Computed values

Formula & System & Method & min. N-Al interatomic distance, d$_{min}$ [Å] & min. N-Sc interatomic distance, d$_{min}$ [Å] & Grain boundary expansion relative to the clean boundary, measured along the boundary normal [Å] \\
\hline
L1_2-Al$_3$Sc Σ5(210)[001] STGB with interstitial N & solute coverage 2.68 atoms/nm² & DFT (r2SCAN) & 1.93 & 2.12 & 0.12 \\